Formula  Space group  System  Functional  Result
In2Si2O7  C2/m  -  an optimally tuned hybrid (PBE-based)  tuned percentage of short-range HF exchange 30.6 %; spatial spread of the Wannier orbital on which the hybrid functional is tuned 0.91 Å²
LaLuGe2Cl14  P3  -  HSEsol  E_f -1.68 eV per atom
Rb3Pd8Tl4 intermetallic  R-3m  without spin polarization  r²SCAN  calculated band gap 0.00 eV
KMg2As2 (potassium magnesium arsenide)  I4/mmm  -  r²SCAN  calculated density 3.16 g/cm³; energy above the convex hull of competing phases 102 meV atom⁻¹; cohesive energy per atom 2.68 eV per atom; DOS at EF 0.46 per eV per atom